Computed values

| Crystal | Space group | Method | Field gradient Vzz (Fr) [×10²¹ V/m²] | Field gradient Vzz (Zr) [×10²¹ V/m²] | Field gradient Vzz (Br) [×10²¹ V/m²] | Field gradient's asymmetry (Br) | Quadrupole coupling size (Br) [MHz] | Highest NQR line (Br) [MHz] |
|---|---|---|---|---|---|---|---|---|
| ZrFr2Br6 | Fm-3m | r2SCAN+rVV10 | 0.00 | 0.00 | 11.5 | 0.00 | 86.1 | 43.1 |